DFT results

Cu2ZnGeTe4 (I-4), Ag substituting for Cu (site 2 of 2), 1 in 10
functional: HSE06
remark: doubtful
theoretical maximum gap around the Fermi energy: 0.836 eV
theoretical energy gap between occupied and unoccupied states: 0.836 eV

Ir2Rh9Co (No. 123)
functional: r²SCAN
remark: not the ground state
a-axis length: 3.799 Å
unit cell dimension c: 11.34 Å

Bi3Te2Se2 (No. 12), (110) slab, 8.3 Å film
functional: HSE06
theoretical band gap Eg: 0.30 eV

TiVWMn (No. 216), (110) slab, 10.6 Å film
functional: PBEsol
E_vac − EF: 4.63 eV